Al3Sb/amorphous HfO2 interface
functional: r2SCAN meta-GGA
remark: a learned potential made the glass
work function of the separated electrode: 4.261 eV
unrelaxed W_sep: 1.958 J m-2

TaN (11-20) (P-6m2) on a Nb2O5 (100) (C2/c) substrate
functional: r²SCAN+rVV10
shortest interatomic distance across the interface: 2.04 angstrom
interface dipole: -0.28 eV

film of WS2 (0001) (P63/mmc) on SrAl4O7 (110) (C2/c)
functional: r²SCAN+rVV10 with HSE06 band edges
VBO (film relative to the substrate): 1.21 eV
CBO (film relative to the substrate): -2.88 eV

Nb (110) (Im-3m) on a Sb2Te3 (0001) (R-3m) substrate
functional: r²SCAN+rVV10
remark: this method failed a lab check: work of separation
ideal work of separation: 2.40 J m-2

Pd2B on 4H-SiC(000-1)
functional: r2SCAN meta-GGA
interface energy per unit area: 1.20 J m-2

Ba0.5Sr0.5TiO3/SrSn0.75Ti0.25O3 heterostructure grown on SrTiO3(001)
functional: a dielectric-dependent hybrid+SOC
VBO (first layer relative to the second layer): 0.795 eV
calculated band gap Eg of the first layer: 3.300 eV
calculated band gap Eg of the second layer: 5.517 eV

Nb(110) on HfO2(001) (tetragonal zirconia structure)
functional: r²SCAN+rVV10
interfacial distance: 1.44 angstrom

Im-3m Mo(110) on Fm-3m HfO2(111)
functional: r²SCAN+rVV10 with HSE06 band edges
remark: this method failed a lab check: a barrier's change between two metals on one substrate
n-SBH: 1.45 eV
p-SBH: 3.98 eV